| crystal | system | functional | result |
|---|---|---|---|
| intermediate of the gas-phase ligand exchange Pt(acac)2 + SiCl4 → Pt(acac)Cl + SiCl3OC(CH3)(CHC(CH3)(O)) | singlet, with both the old and the new bonds; acac: acetylacetonate | ωB97X-D3(BJ) | ΔS(298 K, 1 bar) relative to separated reactants -176.9 J/(mol K); q_Hirshfeld (first reactant fragment) 0.41 e |
| pre-reaction complex for the gas-phase abstraction reaction Al(C2H5)3 + Br → Al(CH3CH)(C2H5)2 + HBr | S = 1/2 | ωB97X-D3(BJ) | ΔS(298 K, 1 bar) relative to separated reactants -107.4 J/(mol K); length of the extra aluminum-bromine bond connecting the two reaction partners 2.30 Å; Al-Br MBO (additional reactant–reactant bond) 1.05; q_Hirshfeld (first reactant fragment) 0.25 e; net spin population on the first reactant fragment 0.97 |